Simulation summary

Calculations on interstitial O in amorphous In-Ga-Zn oxide (In:Ga:Zn = 1:3:2) (mean over sites) with HSE06 (relaxed in HSE06) (remark: a learned potential made the glass; not checked against measurements; it may sooner change its charge at some sites; a lower hop is often missed) yield a lowest single-hop barrier (charge -2, the spare oxide ion moves on) of 0.94 eV.
Calculations on Au on Si's site next to interstitial Cr in diamond cubic Si (space group Fd-3m) (in its lowest form at each charge) with hybrid DFT (HSE06) (remark: the spin is unsure) yield a (+/0) level relative to the valence band maximum of 0.25 eV, a dε(+1/0)/dP, referenced to the VBM of -5 meV/GPa and a rate of change with pressure of EC − ET for the (+1/0) level of -12 meV/GPa.
With DFT (r2SCAN), we obtain for an In atom (bonded to 5 O; 3.63 Å from the defect) at interstitial H (charge +1; as a hydroxyl; nearest metals Ga at 2.4 Å, In at 2.6 Å, In at 2.6 Å, In at 2.7 Å and In at 2.9 Å) in In-Ga-O in the amorphous phase (In:Ga at. ratio 1:1) (remark: not checked against measurements; a learned potential made the glass; without the cell's charged background, about 0.2 eV higher per unit of positive charge; with the core hole its sign may differ) an initial-state contribution to the In 1s binding energy shift from the average over In atoms in the defect-free film of 0.23 eV and an initial-state In 1s core-level binding energy shift relative to the same atom in the defect-free structure of 0.18 eV.
Calculations on Ga on P's site in zinc-blende InP (space group F-43m) (charge 0, spin 1, about C3v symmetry, nucleus: In with 1 Ga at 2.54 Å and 3 P at 2.57 Å, 2.54 Å from the atom with the most spin) with PBEsol on HSE06 geometries (remark: the ground state is unsure; the isotropic part lacks core polarization) yield an isotropic part of the ¹¹⁵In hyperfine interaction of -90.2 MHz and an anisotropic ¹¹⁵In hyperfine interaction constant b (A∥ = a + 2b) of -0.69 MHz.
Calculations on the reaction SiH2Cl2(g) + Cl* → H* + SiHCl3(g) (exchange with a surface group; the two bonds swap partners) at a surface Ge atom on Cl-covered Ge(001)-2×1 (2.56 nm² cell) with RPBE//r²SCAN+rVV10 (remark: not checked against measurements) yield a reactant adsorption energy (negative if bound) of 0.24 eV, an energy of the separated products relative to the separated reactants of -0.37 eV, a product-complex energy relative to the separated reactants (products adsorbed, not yet desorbed) of 0.52 eV and a product desorption energy of -0.89 eV.
Calculations on a surface Cl atom (bonded to Ga of the adsorbate; 0.7 Å below the adsorbate-free surface's top heavy atom) beside reacted GaMe3 (split into C2H6ClGa (with Cl from the slab, on Cl) and CH3 (on Ge)) on Cl:Si0.5Ge0.5(100)-(2×1) with both atoms of every dimer singly Cl-terminated (surface concentration Γ = 0.82 nm⁻²) with PBEsol ΔSCF on r²SCAN+rVV10 geometries (remark: its lab check passed, but had no case like this; one random arrangement of the alloy; other products may be lower) yield a binding energy Eb of the chlorine 2p3/2 level with respect to the vacuum level of the surface without adsorbates (calibrated to one measured line) of 203.79 eV.
Calculations on N on O's site next to a vacancy of Ga in β-Ga2O3 (space group C2/m) (on the Ga site with 4 O neighbours at a mean 1.84 Å and the O site with 3 Ga neighbours at a mean 1.87 Å, net spin 1 μB at charge -1 and 0 μB at charge -2, in a metastable form at charge -2) with HISS (remark: one charge is never the lowest (negative U); the host also self-traps holes; such barriers missed their lab check, and real ones can be far lower) yield a Marcus-theory energy barrier to hole capture, initial charge -2 of 1.06 eV.
With r²SCAN-D4/SMD//B3LYP-D4, we obtain for Si-Br cleavage in Si(SiH3)3-Br by F⁻ (halogen-etched Si cluster model, aqueous) (4 extra explicit H2O, [etchant] = 1 M, associative pathway) (remark: this method missed its lab check; the change with temperature is unreliable; rough, as its top isn't a saddle) a log10 k (Eyring, per bond, k in s⁻¹, 80 °C, 1 M etchant) of 7.7.